Formula, Case, Functional, Remark, Polar displacement of the metals along the armchair axis at s = 0.14 Å [Å], Polar displacement of the metals along the armchair axis at s = 0.32 Å [Å], Polar displacement of the metals along the armchair axis at s = 0.49 Å [Å], Polar displacement of the metals along the armchair axis at s = 0.65 Å [Å], Polar displacement of the metals along the armchair axis at s = 0.86 Å [Å]
monolayer GeSe in the SnS structure, "at -4% biaxial strain, uniform polarization reversal at fixed lattice, s is the path length over all atoms", r2SCAN+rVV10, not checked against measurements, 0.40, 0.27, 0.14, 0.03, 0.00